Simulation summary

With HSE06, we obtain for F_{As} in ordered AlSb0.75As0.25 in P-43m (ordered alloy) (remark: a charge may not be stable) a lower limit of the stable charge states of -2 e.
With r2SCAN+rVV10 with HSE06 band edges, we obtain for Sn on Mo's site in 2H-MoTe2 in P63/mmc (remark: a charge may not be stable) a lower limit of the stable charge states of -2 e.
With DD-RSH-CAM, we obtain for interstitial Pt in Si2CN4 in Aea2 (remark: a lower state may be missing; a further charge may be stable; the carriers may be the host's own; a charge may not be stable; this method missed its lab check) a lower limit of the stable charge states of -4 e.
With HSE06, we obtain for As_{Cd} in ordered Mg0.75Cd0.25Te in P-43m (ordered alloy) (remark: a further charge may be stable) a lower limit of the stable charge states of -1 e.